Simulation summary

compound & space group & system & functional & remark & result \\
\hline
RhSiSe & Pbca, #61 & - & DD-r2SCANH with spin-orbit coupling & - & calculated band gap Eg 1.01 eV \\
LiMg2SbP & P21, #4 & (100) surface & r2SCAN+rVV10 & may be polar & γ_surf 0.72 J m-2 \\
ScTe4 & P4/mcc, #124 & - & r2SCAN+rVV10 & - & rigidity modulus 21 GPa; modulus of elasticity in tension 51 GPa \\
PdGa2 & Fm-3m, #225 & - & r2SCAN meta-GGA & - & ρ(300 K) 12.9 μΩ-cm \\